DFT results

cubic TiRu(110) on cubic ZrO2(111) by r2SCAN+rVV10 with HSE06 band edges (remark: this method failed a lab check: a barrier's change between two metals on one substrate) -> φBn 1.23 eV, φBp 3.76 eV
cubic Al(111) on monoclinic ZnSiO3(100) by r2SCAN+rVV10 with HSE06 band edges (remark: this method failed a lab check: a barrier's change between two metals on one substrate) -> φBn 1.48 eV, φBp 4.07 eV
tetragonal W5Si3(110) on orthorhombic Ag2BaSnS4(001) by r2SCAN+rVV10 with HSE06 band edges (remark: this method failed a lab check: a barrier's change between two metals on one substrate) -> φBn 1.02 eV, φBp 0.299 eV
orthorhombic Nb2B3(010) on monoclinic Te2O5(001) by r2SCAN+rVV10 with HSE06 band edges (remark: this method failed a lab check: a barrier's change between two metals on one substrate) -> φBn 1.45 eV, φBp 1.89 eV